Calculated properties

We ran r2SCAN on AgAl₂ (Pmmn, No. 59) and found that its ħω_p (intraband, unscreened) is 8.53 eV, its minimum unscreened ħω_p over polarizations is 7.87 eV, its position of the lowest plasmon resonance is 14.61 eV, its −ε′/ε″ (633 nm) is 1.3, its solar absorptance α_s (opaque) is 17 % and its visible transmittance T_vis at a film thickness of 10 nm is 15 %.
We ran r2SCAN+rVV10 on RhIrBi₆ (P1̄, No. 2) and found that its ħω_p (intraband, unscreened) is 3.11 eV, its minimum unscreened ħω_p over polarizations is 2.68 eV, its position of the lowest plasmon resonance is 15.38 eV, its −ε′/ε″ (633 nm) is 0.05, its solar absorptance α_s (opaque) is 38 % and its visible transmittance T_vis at a film thickness of 10 nm is 15 %.
When VWCoIr (Pmmm, No. 47) is calculated with r2SCAN, the ħω_p (intraband, unscreened) is 5.84 eV, the minimum unscreened ħω_p over polarizations is 4.09 eV, the solar absorptance α_s (opaque) is 35 %, the visible transmittance T_vis at a film thickness of 10 nm is 11 %, the width of the energy range where the principal components of Re ε differ in sign is 0.00 eV and the mean ε2 over 800–2500 nm (interband only, no Drude term) is 37.
We ran r2SCAN on LaPd₁₀Pt₂ (Fmmm, No. 69) and found that its ħω_p (intraband, unscreened) is 3.40 eV, its minimum unscreened ħω_p over polarizations is 2.89 eV, its position of the lowest plasmon resonance is 8.38 eV, its −ε′/ε″ (633 nm) is 0.35, its solar absorptance α_s (opaque) is 33 % and its visible transmittance T_vis at a film thickness of 10 nm is 23 %.
When Y₃Pt₂ (P3̄m1, No. 164) is calculated with r2SCAN, the ħω_p (intraband, unscreened) is 3.87 eV, the minimum unscreened ħω_p over polarizations is 3.79 eV, the position of the lowest plasmon resonance is 12.03 eV, the −ε′/ε″ (633 nm) is 0.29, the solar absorptance α_s (opaque) is 47 % and the visible transmittance T_vis at a film thickness of 10 nm is 40 %.
We ran r2SCAN on VCrMnSi (F-43m) and found that its ħω_p (intraband, unscreened) is 3.02 eV, its position of the lowest plasmon resonance is 21.31 eV, its solar absorptance α_s (opaque) is 49 %, its visible transmittance T_vis at a film thickness of 10 nm is 15 % and its mean ε2 over 800–2500 nm (interband only, no Drude term) is 13.
We ran r2SCAN on Y₃Zn₄Ga₄ (Immm, No. 71) and found that its ħω_p (intraband, unscreened) is 4.19 eV, its minimum unscreened ħω_p over polarizations is 2.85 eV, its position of the lowest plasmon resonance is 13.92 eV, its −ε′/ε″ (633 nm) is 0.12, its solar absorptance α_s (opaque) is 44 % and its visible transmittance T_vis at a film thickness of 10 nm is 38 %.
When BaPd₅P₂ (Immm, No. 71) is calculated with r2SCAN, the ħω_p (intraband, unscreened) is 3.53 eV, the minimum unscreened ħω_p over polarizations is 2.24 eV, the position of the lowest plasmon resonance is 21.02 eV, the solar absorptance α_s (opaque) is 50 %, the visible transmittance T_vis at a film thickness of 10 nm is 35 % and the width of the energy range where the principal components of Re ε differ in sign is 0.00 eV.
We ran r2SCAN on SrNiCu₃ (Cmcm, No. 63) and found that its ħω_p (intraband, unscreened) is 3.55 eV, its minimum unscreened ħω_p over polarizations is 3.27 eV, its position of the lowest plasmon resonance is 9.80 eV, its −ε′/ε″ (633 nm) is 0.46, its solar absorptance α_s (opaque) is 36 % and its visible transmittance T_vis at a film thickness of 10 nm is 32 %.
We ran r2SCAN on Ti₆Au₂ON (Fm3̄m, No. 225) and found that its ħω_p (intraband, unscreened) is 2.90 eV, its position of the lowest plasmon resonance is 13.73 eV, its solar absorptance α_s (opaque) is 45 %, its visible transmittance T_vis at a film thickness of 10 nm is 20 % and its mean ε2 over 800–2500 nm (interband only, no Drude term) is 33.
When Sc4GePSe2 (P2/m) is calculated with r2SCAN, the ħω_p (intraband, unscreened) is 3.69 eV, the minimum unscreened ħω_p over polarizations is 3.45 eV, the position of the lowest plasmon resonance is 17.74 eV, the solar absorptance α_s (opaque) is 60 %, the visible transmittance T_vis at a film thickness of 10 nm is 39 % and the width of the energy range where the principal components of Re ε differ in sign is 0.00 eV.
We ran r2SCAN on Ba₂CuGa₇ (P4̄m2, No. 115) and found that its ħω_p (intraband, unscreened) is 4.03 eV, its minimum unscreened ħω_p over polarizations is 2.93 eV, its position of the lowest plasmon resonance is 12.02 eV, its −ε′/ε″ (633 nm) is 0.04, its solar absorptance α_s (opaque) is 39 % and its visible transmittance T_vis at a film thickness of 10 nm is 20 %.
When Cu₂HfIn (P6₃/mmc, No. 194) is calculated with r2SCAN, the ħω_p (intraband, unscreened) is 3.79 eV, the minimum unscreened ħω_p over polarizations is 3.59 eV, the position of the lowest plasmon resonance is 13.66 eV, the solar absorptance α_s (opaque) is 48 %, the visible transmittance T_vis at a film thickness of 10 nm is 19 % and the width of the energy range where the principal components of Re ε differ in sign is 0.00 eV.
When Ba₂Bi₄Sb (I4/mmm, No. 139) is calculated with r2SCAN+rVV10, the ħω_p (intraband, unscreened) is 5.34 eV, the minimum unscreened ħω_p over polarizations is 4.14 eV, the position of the lowest plasmon resonance is 10.67 eV, the −ε′/ε″ (633 nm) is 1.9, the solar absorptance α_s (opaque) is 26 % and the visible transmittance T_vis at a film thickness of 10 nm is 45 %.
We ran r2SCAN on Y₃Mg₃PdCu₂ (P6̄2m, No. 189) and found that its ħω_p (intraband, unscreened) is 3.65 eV, its minimum unscreened ħω_p over polarizations is 3.11 eV, its position of the lowest plasmon resonance is 11.66 eV, its −ε′/ε″ (633 nm) is 0.57, its solar absorptance α_s (opaque) is 35 % and its visible transmittance T_vis at a film thickness of 10 nm is 35 %.
We ran r2SCAN on Lu₄PdGa₁₂ (Im3̄m, No. 229) and found that its ħω_p (intraband, unscreened) is 3.62 eV, its position of the lowest plasmon resonance is 14.51 eV, its −ε′/ε″ (633 nm) is 0.24, its solar absorptance α_s (opaque) is 32 %, its visible transmittance T_vis at a film thickness of 10 nm is 15 % and its mean ε2 over 800–2500 nm (interband only, no Drude term) is 66.